Simulation summary

formula	system	method	remark	log10(rate on oxidised W / rate on SiO$_2$) at 250 °C	log10(rate on oxidised W / rate on SiO$_2$) at 400 °C	log10(rate on oxidised W / rate on SiO$_2$) at 550 °C
amorphous WO3 with 4.1 OH per nm² (a model of tungsten's native oxide) versus amorphous SiO2 with 4.1 OH per nm²	initial uptake of MoOCl4 with no inhibitor, precursor at 10 Pa	transition-state theory on r²SCAN+rVV10 (no better than guessing on published processes)	this method missed its lab check on sticking probabilities; first steps on ideal surfaces, not a film's selectivity; one patch of a glass that a learned potential made; the slab has a lower form; this approach missed its lab check on selectivity; uptake on oxidised W may be too low	-2.2	-1.7	-1.2